First-principles data

r2SCAN predicts that intermetallic Pd2Zn2In [#127] has an interband ε2 (0.5 eV) of 64, an interband ε2 (0.75 eV) of 21, an interband ε2 (1 eV) of 17, an interband ε2 (1.25 eV) of 29, an interband ε2 (1.5 eV) of 27 and an interband ε2 (2 eV) of 12.
r2SCAN predicts that intermetallic SrYCu2 [#38] has an interband ε2 (0.5 eV) of 62, an interband ε2 (0.75 eV) of 78, an interband ε2 (1 eV) of 37, an interband ε2 (1.25 eV) of 23, an interband ε2 (1.5 eV) of 21 and an interband ε2 (2 eV) of 8.5.
HSE06 predicts that cesium promethium erbium telluride (Cs3Pm2ErTe6) [#12] (remark: 4f levels left out) has a calculated band gap of 1.88 eV.
r2SCAN gives Ca2N2At [C2/c] a calculated least direct gap of 0.36 eV and a calculated band gap with spin-orbit coupling of 0.13 eV.
r2SCAN predicts that Cu3TaTeSe2S [#8] has a bulk modulus of 39 GPa.
r2SCAN+U gives scandium vanadium oxide (ScV2O4) [#141] a quadrupole coupling size (V) of 5.72 MHz, a highest NQR line (V) of 1.22 MHz, a field gradient Vzz (O) of -0.87 ×10²¹ V/m², a field gradient's asymmetry (O) of 0.47, a quadrupole coupling size (O) of 0.541 MHz and a highest NQR line (O) of 0.156 MHz.
r2SCAN gives barium lutetium oxide (Ba3Lu4O9) [#155] a bulk modulus of 118 GPa.
HSE06 gives cesium thallium telluride (CsTlTe2) [#140] a calculated band gap of 0.93 eV.
r2SCAN+rVV10 gives GePS [#52] an electrons per atom (filled shells, Ge 4s) of 1.3, a band centre from the valence band top (filled shells, Ge 4s) of -9.46 eV, an electrons per atom (filled shells, Ge 4p) of 2.3, an electrons per atom (filled shells, P 3p) of 3.4, a band centre from the valence band top (filled shells, P 3p) of -2.97 eV and an electrons per atom (filled shells, S 3p) of 4.5.
HSE06 predicts that CuAs2Cl [#160] has a calculated least direct gap of 1.77 eV and a calculated band gap with spin-orbit coupling of 0.99 eV.
r2SCAN predicts that intermetallic MgNbCoIr [#216] has a nearest neighbours (Mg–Co) of 2.68 Å, a nearest neighbours (Mg–Ir) of 2.68 Å and a nearest neighbours (Nb–Co) of 2.68 Å.
r2SCAN+rVV10 gives Cs3NaPu2Cl9 [P-3m1] a sizes of spin moments (with spin-orbit coupling, Pu) of 4.87 μB.
r2SCAN gives Y4ZrPd15 [P4/mmm] a resistivity times mean free path along worst axis of 22.8 ×10⁻¹⁶ Ω m².
r2SCAN gives lanthanum gold gallium germanide (LaAu2GaGe) [#129] an electrons per atom (filled shells, Ge 4p) of 3.0 and a band centre from the Fermi level (filled shells, Ge 4p) of -3.35 eV.
r2SCAN predicts that intermetallic LiPa2Pt3 [#12] has a resistivity times mean free path along worst axis of 22.1 ×10⁻¹⁶ Ω m².
HSE06 gives C18H10Cl2 [#2] a calculated least direct gap of 1.72 eV and a calculated band gap with spin-orbit coupling of 1.69 eV.
r2SCAN predicts that intermetallic Sr3AuSn3 [#12] has an elastic constant (C11) of 75.1 GPa, an elastic constant (C12) of 23.1 GPa, an elastic constant (C13) of 17.3 GPa, an elastic constant (C22) of 86.4 GPa, an elastic constant (C23) of 27.9 GPa and an elastic constant (C33) of 77.6 GPa.
r2SCAN+rVV10 predicts that cesium rubidium iodide (Cs5RbI6) [#12] has a calculated band gap of 4.43 eV.
r2SCAN predicts that lanthanum gold zinc silicide (La2AuZnSi2) [#187] has a magnetisation of 0.025 T and a spin polarisation at Fermi level of -17 %.
r2SCAN gives Ag2SnV3S6 [P-62m] a mean Bader basin volume (Ag) of 21.3 Å³, a mean Bader basin volume (Sn) of 25.1 Å³, a mean Bader basin volume (V) of 8.9 Å³ and a mean Bader basin volume (S) of 19.6 Å³.
r2SCAN+rVV10 gives barium yttrium gold selenide (BaYAuSe3) [#63] a distance to the next valence band of 0.06 eV.
r2SCAN shifted to the HSE06 gap predicts that sulfospurrite (Ca5Si2O8(SO4)) has a refractive index at long wavelengths of 1.65, an electronic permittivity of 2.73, a refractive index at 589 nm of 1.67, a birefringence at long wavelengths of 0.004, a birefringence at 589 nm of 0.004 and a Abbe number of 66. When Ca5Si2O8(SO4) (Pnma) is measured, the refractive index is 1.638 (silicocarnotite type, at 589 nm, middle principal value).
r2SCAN + SOC predicts that bismuth aluminum selenide (BiAl2Se4) [#126] has a valence spin splitting of 0.00 meV, a valence spin splitting coefficient α of 0.00 eV Å, a conduction spin splitting of 0.00 meV and a conduction spin splitting coefficient α of 0.00 eV Å.
r2SCAN gives barium lanthanum iridium oxide (Ba2LaIrO6) [#12] an electrons per atom (filled shells, Ba 5p) of 5.9, a band centre from the Fermi level (filled shells, Ba 5p) of -12.60 eV, an electrons per atom (filled shells, La 5d) of 1.4, a band centre from the Fermi level (filled shells, La 5d) of -3.80 eV, an electrons per atom (filled shells, La 4f) of 0.3 and a band centre from the Fermi level (filled shells, La 4f) of -2.98 eV.